rev-vdW-DF2 predicts that CH2N on Si-terminated MnP-type RhSi(011), axes b < a < c has a q_Bader(ads) of -0.76 e, a ΔWF on adsorption, 1.58 nm² per adsorbate of -0.09 eV and a highest harmonic wavenumber of the adsorbate of 2960 cm⁻¹. HSE06-D3(BJ)//r2SCAN+rVV10 predicts that the etch step *Ga + *AsH2 + HCl(g) → *Ga-Cl + AsH3(g) (HCl turning AsH2 into AsH3; once the site has reacted with 1 HCl) on GaAs(110), with one OH on each top Ga and one H on each top As (in-plane supercell area: 1.35 nm2) (remark: not checked against measurements; a barrierless path may exist; a higher saddle may lie on the way; a lower path may exist; a surface atom is also pulled from its site; the saddle covers only a later part of the step; the saddle covers only part of the step; the surface is metastable, as it has a lower form) has an ETS − E_products(ads) of 0.09 eV. r2SCAN on HSE06 geometries gives a vacancy of O next to a vacancy of Si in Si2N2O (space group Cmc21) (charge -3, spin 1/2, about C1 symmetry, nucleus: N with 3 Si at 1.72 to 1.76 Å, 1.76 Å from the atom with the most spin) (remark: in a test radical the isotropic part was over 25% off the all-electron value) a ¹⁴N isotropic hyperfine coupling constant of 33.3 MHz and an axial part b of the ¹⁴N hyperfine interaction (A∥ = a_iso + 2b) of 4.61 MHz. r2SCAN meta-GGA gives the boron interstitial (B_i) in monoclinic hafnium oxide (space group P21/c) (charge +3, C1 symmetry, local vibrational mode: the 2nd highest of 3) (remark: its lab check passed, but had no case like this; the structure may be metastable in r2SCAN) a harm. freq. of 998 cm⁻¹ and a harmonic wavenumber ν̃ after ¹¹B → ¹⁰B isotope substitution of the defect boron atom of 1037 cm⁻¹. ωB97X-D3(BJ) gives gaseous HfCp2H⁻ (triplet, anion of: bis(cyclopentadienyl)hydridohafnium) (remark: a ground state's spin is unsure; more diffuse functions might bind the anion more) a Hirshfeld partial charge on hafnium of 0.17 e, a net Hirshfeld charge per cyclopentadienyl (Cp) ligand of -0.46 e, a Hirshfeld charge on the terminal H atom bonded to the central Hf of -0.24 e, an unpaired spin population on hafnium from Hirshfeld analysis of 1.19, a Hirshfeld spin population on each cyclopentadienyl ligand of 0.39 and a Hirshfeld spin on the terminal H bound directly to the central Hf of 0.03. harmonic transition-state theory on r2SCAN+rVV10//rev-vdW-DF2 gives the reaction Al(hfac)(CH3)2* → Al(hfac)(CH3)* + CH3* on Cu(111) (hfac: hexafluoroacetylacetonate) (remark: the same calculation in rev-vdW-DF2 missed its lab check on barriers) a 200 °C forward rate constant, log10(k/s⁻¹) of 9.6, a 300 °C forward rate constant, log10(k/s⁻¹) of 9.7, a 400 °C forward rate constant, log10(k/s⁻¹) of 9.9, a log10 of the site-normalized backward rate constant in s⁻¹ at unit coverages, 300 °C of 6.6 and a reactive sticking coefficient at 300 °C (log10) of -0.9. LDA + Landauer transport predicts that the Σ25 (430)[001] symmetric tilt grain boundary in fluorite CoSi2 (remark: the same calculation in r2SCAN missed its lab check on pure metals' clean boundaries; a lower structure may exist; may depend on the cell's size; its magnetic state is unsure) has a spin-up channel area-specific resistance of 2.79 fΩ m² and a spin-down resistance-area product of 2.79 fΩ m². ωB97X-D3(BJ) gives gaseous Mo(C2H4)(CO)5⁺ (doublet, cation of: pentacarbonyl(ethylene)molybdenum) a shortest centre–ligand Mo–C bond distance of 2.075 Å, a longest centre–ligand distance r_max(Mo–C) of 2.386 Å, a smallest angle between two Mo–C bonds at the same Mo atom of 88 °, a largest C–Mo–C bond angle of 179 °, a smallest C-Mo-C2H4 angle of 90 degrees and a largest C-Mo-C2H4 angle of 180 degrees. r2SCAN+rVV10//rev-vdW-DF2 gives breakdown of Al(CH3)Cl2 already adsorbed on rhodium (211) into AlCl2* and CH3* (remark: this method puts whole depositions too far uphill; the slab's lower magnetic state isn't used) a reaction energy with each species adsorbed separately of -0.57 eV. r2SCAN+rVV10 gives (3-aminopropyl)triethoxysilane adsorbed on amorphous SiO2 with 4.1 Si-CH3 per nm² (0.69 intact molecules per nm²) (remark: one small patch, and a learned potential made the glass) a surface deformation energy of 0.07 eV, a ΔE_def of the adsorbate of 0.08 eV, an adsorbate-slab interaction energy, excluding deformation energies of -1.01 eV and an Ec^nl contribution to E_ads of -0.67 eV. r2SCAN with HSE06 band edges predicts that H on N's site in GaAl7N8 (space group Cm) (an ordered alloy, on the 4b site with 3 Al + 1 Ga neighbours at a mean 1.90 Å) (remark: the host's gap may be too narrow) has a (+2/0) charge transition level above the VBM of 2.94 eV, a (+2/0) charge transition level below the CBM of 2.29 eV, a (0/-1) charge transition level above the VBM of 4.47 eV and a (0/-1) charge transition level below the CBM of 0.76 eV. optB88-vdW//rev-vdW-DF2 gives Pt(cod) adsorbed on Pt(111) (cod: 1,5-cyclooctadiene) (remark: the same calculation in rev-vdW-DF2 missed its lab check) a formation energy relative to Pt(s), CH4(g) and H2(g) of 5.93 eV. PBEsol ΔSCF on r2SCAN+rVV10 geometries predicts that a Si atom (bonded to N and 3 C) of intact adsorbed SiMe3(NMe2) on clean Ge(100)-p(2×2) surface with asymmetric dimers (adsorbate coverage of 0.78 per nm²) (remark: its lab check passed, but had no case like this) has a Si 2p3/2 core-electron binding energy (CEBE) from the adsorbate-free substrate's vacuum level on a scale anchored to one measured line of 106.21 eV. optB88-vdW//rev-vdW-DF2 predicts that SiN(C(CH3)(NCH3))(CH3) on Ni/Si-terminated NiSi(111) (remark: the same calculation in rev-vdW-DF2 missed its lab check) has a formation energy ΔEf with respect to gaseous CH4, NH3, SiH4 and H2 of 2.05 eV. HSE06//r2SCAN+rVV10 predicts that AlN(10-10), with one OH on each top Al and one H on each top N, after replacing 6.5 OH per nm² by F (in-plane supercell area: 0.93 nm2) (remark: the starting surface has a lower form) has a ΔE_vac vs. the unmodified surface (referenced to the potential deep in the slab) of 1.64 eV. PBE0-D3(BJ)/SMD//B3LYP-D4 predicts that the breaking of the Si-O bond in a cluster model of SiO2, Si(OH)2F-OSi(OH)3, on reaction with H2F3⁻ in the aqueous phase (associative attack at 1 molar etchant, with 3 more water molecules included explicitly) (remark: this method missed its lab check) has a Gibbs free energy of the reactant complex relative to the separated reactants at 25 °C of -7.8 kJ mol⁻¹, a ΔG‡(TS1) relative to separated reactants (Si–F formation + 2 H transfers, 25 °C) of 19.9 kJ mol⁻¹, a Gibbs energy change from the separated reactants to the first intermediate (adduct) at 25 °C of 1.0 kJ mol⁻¹, a G(TS2) − G(separated reactants) for H transfer at 25 °C of 23.5 kJ mol⁻¹, a G_rel of intermediate 2 (adduct, 25 °C, reference: reactants at infinite separation) of 21.5 kJ mol⁻¹ and a free energy of the third transition state (Si-O bond breaking) with respect to the isolated reactants at 25 °C of 26.3 kJ mol⁻¹.